Calculated properties

With r2SCAN, we obtain for a Zn atom (with a share of the trapped electrons; neighbours O at 2.06, 2.16, 2.21, 2.22 and 2.41 Å; nearest metal Ga at 2.56 Å; 5.58 Å from the defect) at interstitial H (charge -1; as a hydroxyl; nearest metals Ga at 2.4 Å, Ga at 2.6 Å, Zn at 2.7 Å, Ga at 2.8 Å and In at 3.0 Å) in amorphous oxide with a metal composition of In:Ga:Zn = 1:4:1 (remark: a learned potential made the glass; it may ionize in a larger cell; metals trap two of the electrons, and in HSE06 such forms are almost never as stable as charge +1) a change in s-orbital occupation in the atomic sphere relative to the same atom in the defect-free structure of 0.05. Calculations on an In atom (with a share of the trapped electrons; neighbours O at 2.27, 2.29, 2.31 and 2.42 Å; nearest metal Ga at 2.85 Å; 1.67 Å from the defect) at an O vacancy holding one H (charge -1; as H on metal; the missing O was bonded to 1 In, 1 Ga and 1 Zn; nearest metals In at 1.7 Å, Ga at 1.8 Å, Ga at 2.7 Å, Ga at 3.1 Å and In at 3.7 Å) in amorphous oxide with a metal composition of In:Ga:Zn = 3:2:1 with r2SCAN (remark: a learned potential made the glass; metals trap two of the electrons, and in HSE06 such forms are almost never as stable as charge +1; includes a lasting rearrangement of the glass) yield a change in s-orbital occupation in the atomic sphere relative to the same atom in the defect-free structure of 0.21.